Formula  Space group  Case  Functional  Density of states within about 0.4 eV of the Fermi level [states/eV per atom]
tetragonal Zr₂Ag₃  I4/mmm, #139  niobium incorporated on the zirconium sublattice, on 1 of 10 sublattice sites  r2SCAN  0.523